With rev-vdW-DF2, we obtain for SiH3SiH2 adsorbed on Ru/Si-terminated CsCl-type RuSi(110) precovered with 16.5 Ru per nm² (0.97 nm² cell) (remark: this method missed its lab check on clean surfaces; the program warned about an electronic state; an adsorbed state may be short-lived) an E_form using SiH4 gas and H2 gas as references of -2.34 eV.
With LAK on r2SCAN geometries, we obtain for an O atom (bonded to 1 In and 2 Ga; 3.84 Å from the defect) at an O vacancy holding two H (charge +2; as one H on metal and a hydroxyl; the missing O was bonded to 2 Ga; nearest metals Ga at 1.8 Å, Ga at 2.0 Å, Ga at 2.7 Å, In at 3.3 Å and In at 3.5 Å) in amorphous In-Ga oxide (In:Ga = 1:2) (remark: such values missed their lab check; a learned potential made the glass) a nuclear quadrupole coupling constant C_Q of ¹⁷O of 4.94 MHz.
With r²SCAN, we obtain for palladium silicide (Pd2Si) (#189) (structure type Fe2P, shear plane (01-10), shear direction [0001], other σij = 0) a frequency of the softest zone-centre optical mode under 7% shear strain (negative values denote imaginary modes) of 0.98 THz.
Calculations on amorphous indium silicon oxide (In:Si = 14:1 in atomic ratio) with interstitial hydrogen (q = +1, O–H group with O–In = 2.23, 2.25, 2.29 Å and H···O = 2.11 Å to the next O) with r²SCAN (remark: a learned potential made the glass; this method's wavenumbers just missed their lab check) yield a harmonic vibrational frequency of the O-H stretch of 3568 1/cm, an O-H bond length of 0.975 Å and a net charge on H by Bader partitioning of 0.58 e.
Calculations on Sr on the In site (Sr_In) in indium gallium zinc oxide (ZnInGaO4) (#160) (orientationally averaged, ordered configuration, 1×10²⁰ cm⁻³ defects in the -1 charge state, without scattering by free carriers) with HSE06 (partly with r2SCAN force constants) + T-matrix and Boltzmann transport (remark: the same calculation in r2SCAN missed its lab check on dopants that give free carriers; the defect's scattering is probably a little low; the real, disordered material conducts heat much less well) yield a κL at 200 K of 39.0 W/(m·K), a κL at 400 K of 16.4 W/(m·K) and a κL at 600 K of 10.3 W/(m·K).
Calculations on the surface reaction MoF5_ad → MoF4_ad + F_ad on Si-terminated MoSi2(112) (tetragonal phase) in the presence of 5.6 coadsorbed I per nm² (slab area 1.24 × 10⁻¹⁴ cm² per cell) with harmonic transition-state theory on optB88-vdW//rev-vdW-DF2 (remark: the same calculation in rev-vdW-DF2 missed its lab check on clean surfaces' barriers; the surface itself rearranges; the layer rearranges into a higher form than its reference, and a lower one may exist; the search may have missed a lower arrangement of the layer; may be too fast, as any rise to the separated fragments isn't counted; further bonds break past the saddle) yield a base-10 logarithm of the forward reaction rate constant in s⁻¹ at 200 °C of 5.0, a base-10 logarithm of the forward reaction rate constant in s⁻¹ at 300 °C of 6.1, a base-10 logarithm of the forward reaction rate constant in s⁻¹ at 400 °C of 6.9 and a log10 of the reactive sticking coefficient at 300 °C, neglecting site blocking by the layer of -2.0.
Calculations on Ti on the C site (Ti_C) in 4H-silicon carbide (4H, hexagonal C site, q=+1, 1 unpaired e⁻, Ti in a vacancy–interstitial-like position, 1·10²⁰ defects per cm³, free-carrier scattering neglected, orientation average) with HSE06 (partly with r2SCAN force constants) + T-matrix and Boltzmann transport (remark: the same calculation in r2SCAN missed its lab check on dopants that give free carriers; leaves out scattering by the defect's spin or reorientation; from a small supercell, whose images affect the defect strongly) yield a phonon thermal conductivity at room temperature with the defect's mass mismatch but unchanged force constants of 284 W/(m·K).
With r²SCAN, we obtain for In on the Mo site (In_Mo) in molybdenum phosphide (MoP) (#187) a QTAIM atomic charge q(In) of 0.98 e, an atomic magnetic moment of indium of 0 μB, a relaxation volume of 10.2 Å^3, a shortest In-P interatomic distance of 2.60 Å and a shortest In-Mo interatomic distance of 3.19 Å.
With RPBE ΔSCF on r2SCAN+rVV10 geometries, we obtain for a Pt atom (bonded to 4 C, and to 3 Ru of the surface) of intact adsorbed Pt(MeCp)Me3 on bare Ru(0001) slab (adsorbate coverage of 0.99 per nm²) (remark: its lab check passed, but had no case like this; partly dissociated, with a bond stretched by over 18%; its calibration, in a metal, may not carry over; at best metastable, as a reacted form is lower; less sure for a transition metal in a compound) a Pt 4f7/2 BE (vs. EF, one-point calibration to experiment) of 72.19 eV.
Calculations on Na on the Al site (Na_Al) in aluminum nitride (AlN) (charge +1, spin 3/2, about C3v symmetry, nucleus: N with 4 Al at 1.88 to 1.90 Å, 5.12 Å from the atom with the most spin, mean of 3 alike) with HSE yield an isotropic ¹⁴N hfcc of 0.27 MHz, a ¹⁴N anisotropic hyperfine constant b (A∥ = a + 2b) of 0.36 MHz, a ¹⁴N nuclear quadrupole coupling constant of 0.06 MHz, a net unpaired spin inside the atomic Voronoi polyhedron of 0.018 electrons, a spin-up minus spin-down s occupation in the atom's PAW sphere of 0.001 electrons and a p contribution to the site's PAW-sphere spin magnetisation of 0.013 electrons.
Calculations on the etch step (*Si)2(*SiH)SiI + I2(g) → (*Si)(*SiH)SiI2 + *SiI (I2 breaking the Si-Si back bond) on Si(100)-(2×1), with one H on each dimer atom (1.18 nm² cell) with transition-state theory on r2SCAN+rVV10 (remark: this method missed its lab check on barriers; a lower path may exist) yield a base-10 logarithm of the reaction rate in s⁻¹ per unoccupied site, starting from the gaseous reactant at 1 Torr and 25 °C of -18.4, a base-10 logarithm of the reaction rate in s⁻¹ per unoccupied site, starting from the gaseous reactant at 1 Torr and 250 °C of -9.8, a base-10 logarithm of the reaction rate in s⁻¹ per unoccupied site, starting from the gaseous reactant at 1 Torr and 600 °C of -5.1, a log10 k (k in s⁻¹, reaction from the adsorbed state, 25 °C) of -14.0, a log10 k (k in s⁻¹, reaction from the adsorbed state, 250 °C) of -2.7 and a log10 k (k in s⁻¹, reaction from the adsorbed state, 600 °C) of 3.3.
Calculations on the SiHCl3 adsorption complex on clean Pd(111) (non-dissociative adsorption, θ = 0.95 nm⁻²) with vdW-DF2 (remark: the same calculation in r2SCAN+rVV10 missed its lab check; at best metastable, as a reacted form is lower in r2SCAN+rVV10) yield an adsorption energy (negative if bound) of -0.49 eV.
Calculations on a surface O atom (bonded to 3 Zr, and to Hf of the adsorbate; 0.8 Å below the adsorbate-free surface's top heavy atom) beside intact adsorbed HfCp(NMe2)3 on hydroxylated monoclinic ZrO2(-111), with 4.5 bridging OH per nm² (coverage 0.75 per nm²) with HSE06 ΔSCF on r2SCAN+rVV10 geometries (remark: its lab check passed, but had no case like this; partly dissociated, with a bond stretched by over 18%; at best metastable, as a reacted form is lower; a bond of the surface opens) yield an EB(O 1s) (adsorbate-free surface E_vac = 0, calibrated to one experimental line) of 534.44 eV and an O 1s binding energy shift relative to the substrate peak of -0.19 eV.
With r²SCAN, we obtain for Cu on the Cd site (Cu_Cd) in cadmium telluride (CdTe) (spin magnetic moments of 1 and 0 μB in charge states 0 and -1, respectively) (remark: such values missed their lab check) an emission bandwidth at 0 K for electron capture by a center of charge 0 of 0.08 eV and an emission bandwidth at 0 K for hole capture by a center of charge -1 of 0.08 eV.
Calculations on B on Si's site with added H near the interface of SiO2 on Si(001) (7.8 Å into the Si from interface 1) with HSE (remark: one site in one model; not checked against measurements) yield a binding energy (positive = bound) relative to interstitial H located 7.1 Å into the Si, with the Fermi level at the Si valence band maximum of 0.91 eV, an Eb (relative to H_i at 7.1 Å depth in Si, EF = EV + Eg/2 of Si, positive if bound) of 0.91 eV and a binding energy with respect to the hydrogen interstitial 7.1 Å deep in the silicon (positive when bound) for a Fermi level at the silicon conduction band edge of 0.25 eV.
With PW6B95-D3(BJ)//ωB97X-D3(BJ), we obtain for the gas-phase protolysis WH2Cp2 + CH3CH2OH → WH2(CH3CH2O)Cp + CpH (remark: the same calculation in ωB97M-V missed its lab check on transition metals' reaction enthalpies) a H(products) − H(reactants) at 298 K of 131.0 kJ mol⁻¹.
With rev-vdW-DF2, we obtain for the reaction Hf(CH3)Cp2* → Hf(CH3)(Cp)* + (Cp)* on Hf/N-terminated HfN(100) a breaking Hf-C bond distance at the TS of 3.34 Å, a rigid-slab imaginary frequency at the first-order saddle point, given as a positive number of 71 1/cm, a q_Bader(ads) at the TS of -0.69 e and a change in forward activation energy on including zero-point energy of -0.13 eV.
With optB88-vdW//rev-vdW-DF2, we obtain for the reaction Ti(CH3CH(CH2)O)(CH3CH(CH3)O)3* → Ti(CH3CH(CH3)O)3* + CH3CH(CH2)O* on Si/Ti-terminated Ti5Si3(0001) (remark: the same calculation in rev-vdW-DF2 missed its lab check; the program warned about an electronic state; the barrier may be too low, as DFT didn't follow the whole path) an activation energy (Ea) relative to the adsorbed reactant state of 0.32 eV.
Calculations on an O atom (bonded to 3 Ga; 2.83 Å from the defect) (the lower in shift of 2 such) at an O vacancy holding one H (charge -1; as H on metal; the missing O was bonded to 2 Ga and 1 Zn; nearest metals Ga at 1.6 Å, Ga at 1.6 Å, Zn at 2.3 Å, Ga at 2.9 Å and Ga at 3.1 Å) in amorphous GaZnO_x (Ga/Zn = 5/1) with r²SCAN (remark: not checked against measurements; a learned potential made the glass; metals trap two of the electrons; without the cell's charged background, about 0.2 eV higher per unit of positive charge; with the core hole its sign may differ) yield an initial-state ΔBE(O 1s) vs. the O mean in the defect-free film of 0.17 eV and an initial-state contribution to the O 1s binding energy shift, referenced to the same atom with no defect present of -0.10 eV.
Calculations on the reaction Al-O + H2 → Al-H + H-O of one molecule with one Al-O bond in non-crystalline LaAlO3 (attack on the Al of one AlO4 unit, at a 1.71 Å bond selected for a low-lying product, leaving O shared by 1 Al and 2 La at 128° and 130° to that bond) with r2SCAN+rVV10 (remark: this method missed its lab check on reaction energies; a learned potential made the glass; other bonds change too; the search is unsure in glasses with a metal; the molecule splits at another bond first; the attacked bond doesn't fully break) yield a ΔGr (T = 25 °C, pi = 1 bar for every gas) of 0.53 eV, a ΔGr (T = 400 °C, pi = 1 bar for every gas) of 1.05 eV and a ΔGr (T = 900 °C, pi = 1 bar for every gas) of 1.75 eV.
With rev-vdW-DF2//r2SCAN+rVV10, we obtain for the etch step (*O)SiF3 + HF(g) + HF(g) → *OH + HF(g) + SiF4(g) (HF breaking the last Si-O back bond, with a second HF as the proton's relay; once the site has reacted with 2 HF) on amorphous SiO2 surface bearing 1.4 free OH groups per square nanometer (four-coordinate Si site, Si-F = 1.56/1.57/1.58 Å and Si-O = 1.59 Å in the initial state, 1.59 Å bond dissociates, 1.45 nm² periodic cell) (remark: r2SCAN+rVV10 missed its lab check on barriers; a lower path may exist; one patch of a glass that a learned potential made; one site of one small amorphous model; the barrier may be largely the molecule's release from another site; the surface is metastable, as it has a lower form) an E(TS) − E(adsorbed reactants) of 1.32 eV, an energy of the transition state with respect to the infinitely separated reactants of 0.12 eV and a backward barrier from the surface-bound products of 1.05 eV.
Calculations on a C atom (in C6H7; bonded to 3 H and C) of reacted Pt(MeCp)Me3 (split into C3H9Pt (on Al) and C6H7 (on Al)) on bare Al(111) slab (adsorbate coverage of 0.91 per nm²) with PBEsol ΔSCF on r2SCAN+rVV10 geometries (remark: not checked against measurements; other products may be lower; the hole is probably overscreened in this small cell; a charge-transfer final state, so the main line may lie higher) yield a core-level C 1s binding-energy shift (relative to C bonded to 3 H and C in gaseous Pt(MeCp)Me3, after adding the adsorbate-free surface's work function) of -1.18 eV.
With rev-vdW-DF2, we obtain for Mo((CH3)3CN)2(N(CH3)2)2 adsorbed on Mo(321) precovered with 7.8 O per nm² (slab area 1.67 × 10⁻¹⁴ cm² per cell) (remark: this method missed its lab check on clean surfaces; the layer rearranges into a higher form than its reference, and a lower one may exist; it may split as it lands) an adsorption energy E_ads (negative = bound) of -2.63 eV.
With HISS, we obtain for nitrogen substituting for oxygen near the interface of amorphous HfO2 on amorphous InGaZn4O7 (0.7 Å from interface 2 in a-HfO2, coordinated by 3 Hf) (remark: one site in one model; the defect moves or rebonds away from this site; not converged with the cell's size; its depth differs with its charge; the same calculation in HSE06 missed its lab check) a (+4/-1) charge transition level above the VBM of amorphous InGaZn4O7 of 2.82 eV.